Simulation summary

formula; system; method; remark; lattice thermal conductivity at 300 K for a defect concentration of 1 × 10¹⁷ cm⁻³ [W m⁻¹ K⁻¹]; 300 K lattice thermal conductivity at a defect density of 1E18 cm-3 [W m⁻¹ K⁻¹]; κph (T = 300 K, n_def = 1 × 10¹⁹ cm⁻³) [W m⁻¹ K⁻¹]; κ_latt(300 K) at a defect concentration of 1×10²⁰ cm⁻³ [W m⁻¹ K⁻¹]
4H-SiC; C-site Mo, 4H, neutral Mo_C(h), relaxed off-center, Mo_i–V_C-like, isotropic average; r²SCAN + T-matrix and Boltzmann transport; this method missed its lab check; 425; 398; 288; 137